Simulation summary

Ag2NiCrF7 (Imma)
functional: PBE+U
energy of formation: -2.21 eV per atom

BaZrGe$_{2}$O$_{7}$ (Imma)
functional: DFT-PBE
remark: doubtful: it includes the strain energy of another functional's geometry
energy of formation: -2.20 eV per atom

Si$_{2}$CGe (Pmn2$_{1}$)
functional: DFT (LDA)
energy of formation: 0.16 eV per atom

RuCo3NiSi10 (Imm2)
functional: MACE-MPA-0 (machine-learned potential)
energy of formation: -0.43 eV per atom

CuInAsCl (R3m)
functional: MACE-MPA-0 (machine-learned potential)
energy of formation: -0.28 eV per atom

WMo$_{3}$Se$_{3}$Te$_{5}$ (P3m1)
functional: rev-vdW-DF2
energy of formation: -0.36 eV per atom

B$_{4}$N$_{3}$As (P$\bar{6}$m2)
functional: r²SCAN+D3(BJ)
energy of formation: 0.18 eV per atom

AuCoF$_{3}$ (R$\bar{3}$c)
functional: PBE+U
energy of formation: -1.53 eV per atom

barium hydride chloride (P6$_{3}$/mmc)
functional: DFT-PBEsol
energy of formation: -1.61 eV per atom

ReWMo2O12 (Imm2)
functional: DFT-PBEsol
energy of formation: -1.97 eV per atom

ZrTiSn$_{2}$S$_{4}$Se$_{4}$ (P3m1)
functional: PET-OMat-S (machine-learned potential)
remark: doubtful: it includes the strain energy of another functional's geometry
energy of formation: -0.83 eV per atom

Sr$_{4}$Bi$_{2}$O (I4/mmm)
functional: DFT-PBE
energy of formation: -1.49 eV per atom

SrCaTa$_{2}$O$_{6}$ (P4/mmm)
functional: SevenNet-0 (machine-learned potential)
energy of formation: -2.84 eV per atom

Nb$_{4}$S$_{3}$Se$_{3}$Te$_{2}$ (P3m1)
functional: rev-vdW-DF2
energy of formation: -0.86 eV per atom

Li$_{2}$AuAgSn$_{2}$ (P$\bar{6}$m2)
functional: PET-OMAD-S (machine-learned potential)
energy of formation: -0.36 eV per atom

WMoS$_{2}$Te$_{2}$ (P3m1)
functional: r²SCAN+rVV10
energy of formation: -0.54 eV per atom